fluorinated rutile SnO2(110), with 9.3 F per nm², top Sn atom (originally bonded to 5 O and 1 F) carrying 1 NMe3, 1.29 nm² cell by r2SCAN+rVV10 (remark: a state may be metastable; sensitive to the slab's thickness) => Bader partial charge on the tin atom 2.50 e, net Bader charge of all ligands 0.30 e, outward displacement Δz of the tin atom 0.11 Å, shortest surface bond of the Sn atom 2.05 Å, remaining back-bond count of the Sn atom to the surface 5
SnF4(001), top Sn atom (originally bonded to 6 F) carrying 3 Br (the surface has 3 F fewer), 1.65 nm² cell by r2SCAN+rVV10 (remark: a state may be metastable) => Bader partial charge on the tin atom 2.31 e, net Bader charge of all ligands -1.19 e, outward displacement Δz of the tin atom 0.83 Å, shortest surface bond of the Sn atom 2.06 Å, remaining back-bond count of the Sn atom to the surface 2